Simulation summary

r2SCAN+U run on NiMo2O6 (Pbcn) finished: density = 5.86 g/cm³, energy above competing phases = 27 meV/atom
GGA-PBE run on Ba2LuRuO6 (Fm-3m) finished: density = 7.42 g/cm³, energy above competing phases = -57 meV/atom, cohesive energy = 5.80 eV/atom
r²SCAN run on Th3NbAlSn4 (Cmcm) finished: density = 9.10 g/cm³, cohesive energy = 5.03 eV/atom, states at Fermi level = 0.513 per eV per atom
r²SCAN run on HfNiSi (Pnma), spin-unpolarized finished: density = 10.18 g/cm³, cohesive energy = 6.14 eV/atom, states at Fermi level = 0.122 per eV per atom
r2SCAN+U run on VSiF6 (R-3) finished: density = 3.48 g/cm³
r2SCAN+U run on barium manganate(V) (R-3m) finished: density = 5.33 g/cm³, energy above competing phases = 0 meV/atom; vs observed: density = 5.25 g/cm³
r²SCAN run on LiAgGaF6 (C2/c) finished: density = 4.70 g/cm³, energy above competing phases = 19 meV/atom, cohesive energy = 3.83 eV/atom
r²SCAN run on Ag2Re4O13 (I4/mmm) finished: density = 8.38 g/cm³, energy above competing phases = 133 meV/atom, cohesive energy = 5.26 eV/atom, states at Fermi level = 0.15 per eV per atom
r²SCAN run on Ca3EuO4 (Pm-3m) finished: density = 4.82 g/cm³, energy above competing phases = 43 meV/atom, cohesive energy = 5.60 eV/atom, states at Fermi level = 0.18 per eV per atom
r²SCAN run on L21 Ni2NbAl finished: density = 7.49 g/cm³, energy above competing phases = 19 meV/atom, cohesive energy = 5.28 eV/atom, states at Fermi level = 0.54 per eV per atom
r²SCAN run on cerium niobate (C2/c) finished: density = 6.04 g/cm³, energy above competing phases = -74 meV/atom, cohesive energy = 7.01 eV/atom
r2SCAN+U run on AgCoPdCl6 (Cm) finished: density = 3.71 g/cm³, energy above competing phases = 50 meV/atom
r2SCAN+U run on Mg2Ni3O8 (R3m), spin-unpolarized finished: density = 4.41 g/cm³
r²SCAN run on TiCoBe2 (F-43m) finished: density = 4.83 g/cm³, energy above competing phases = 111 meV/atom, cohesive energy = 4.44 eV/atom, states at Fermi level = 0.44 per eV per atom
r²SCAN run on TiV6Ge6 (P6/mmm) finished: density = 6.80 g/cm³, energy above competing phases = 13 meV/atom, cohesive energy = 4.72 eV/atom, states at Fermi level = 0.39 per eV per atom
r2SCAN+rVV10 run on Sc(OH)2Br (Cc) finished: density = 3.20 g/cm³, energy above competing phases = 34 meV/atom, cohesive energy = 4.74 eV/atom
r²SCAN run on norsethite-type BaFe(CO3)2 (R-3m) finished: density = 4.20 g/cm³, energy above competing phases = 29 meV/atom, cohesive energy = 5.82 eV/atom
rev-vdW-DF2 run on BiAsSe3 (R3m) finished: density = 6.68 g/cm³, energy above competing phases = 29 meV/atom
r²SCAN run on Gd4C2NF (R3m) finished: density = 8.13 g/cm³, cohesive energy = 6.00 eV/atom, states at Fermi level = 0.039 per eV per atom
GGA-PBE run on Lu2ZrRh3 (P-3m1) finished: density = 11.12 g/cm³, energy above competing phases = 19 meV/atom, cohesive energy = 6.16 eV/atom, states at Fermi level = 0.71 per eV per atom
r2SCAN+rVV10 run on tellurium diiodide (Pbca) finished: density = 5.03 g/cm³, energy above competing phases = 61 meV/atom, cohesive energy = 1.85 eV/atom
r2SCAN+rVV10 run on KGdPdO3 (C2/m) finished: density = 6.56 g/cm³, energy above competing phases = 2 meV/atom, cohesive energy = 5.25 eV/atom
r²SCAN run on U4SeS (P-6m2) finished: density = 14.48 g/cm³, energy above competing phases = 23 meV/atom, cohesive energy = 5.60 eV/atom, states at Fermi level = 1.40 per eV per atom
r²SCAN run on Rb2Pb(CO3)2 (R-3m) finished: density = 4.67 g/cm³, energy above competing phases = 8 meV/atom, cohesive energy = 5.02 eV/atom
r²SCAN run on In2O2(CN2) (P2/m) finished: density = 4.94 g/cm³, energy above competing phases = 157 meV/atom, cohesive energy = 4.70 eV/atom
r2SCAN+rVV10 run on silver sulfate (Fddd) finished: density = 5.71 g/cm³, cohesive energy = 3.99 eV/atom; vs observed: density = 5.45 g/cm³ (orthorhombic)
r²SCAN run on RbSn (P4_2/nnm) finished: density = 3.06 g/cm³, energy above competing phases = 189 meV/atom, cohesive energy = 2.19 eV/atom
r²SCAN run on NaIn2AlF6 (Fm-3m) finished: density = 4.57 g/cm³, cohesive energy = 4.34 eV/atom
r²SCAN run on NaSbTe2 (R-3m) finished: density = 5.24 g/cm³, energy above competing phases = -27 meV/atom, cohesive energy = 2.58 eV/atom; vs observed: NaSbTe2 (cubic, Fm-3m): density = 5.24 g/cm³ (X-ray density, metastable, quenched)
r²SCAN run on KFeP (P4/nmm) finished: density = 2.58 g/cm³, cohesive energy = 3.42 eV/atom, states at Fermi level = 0.55 per eV per atom
r2SCAN+rVV10 run on arsenic triselenide (R-3m) finished: density = 5.56 g/cm³, cohesive energy = 2.95 eV/atom; vs observed: As2Se3 (amorphous): density = 4.55 g/cm³; As2Se3 (phase not stated): cohesive energy = 2.93 eV per atom (heats of formation)
r²SCAN run on La2NiGe3 (Fmmm) finished: density = 6.88 g/cm³, energy above competing phases = -21 meV/atom, cohesive energy = 4.90 eV/atom, states at Fermi level = 0.52 per eV per atom